DFT results

r²SCAN on r²SCAN+rVV10 geometries run on Ru(0001) surface with a 1/4 ML p(2×2) oxygen adlayer in hcp hollow sites, reacted SOCl2 (split into OS (on Ru) and 2 × Cl (on Ru)), at a coverage of 0.99/nm² (remark: other products may be lower) finished: work function after adsorption = 5.70 eV
r²SCAN on r²SCAN+rVV10 geometries run on bare Mo(110), intact adsorbed Zr(NMe2)4, coverage 0.89 per nm² finished: work function after adsorption = 3.00 eV
r²SCAN on r²SCAN+rVV10 geometries run on clean Ir(111), adsorbed product of the step N2H4 → NHNH2* + H* (N2H4 dissociates at a bond to H), at a coverage of 0.98/nm² (remark: the product may have lower forms) finished: work function after adsorption = 4.33 eV
r²SCAN on r²SCAN+rVV10 geometries run on clean (110)-oriented RuAl surface, reacted SiH4 (split into SiH2 (on Ru) and 2 × H (on Ru)), at a coverage of 1.00/nm² (remark: other products may be lower) finished: work function after adsorption = 4.95 eV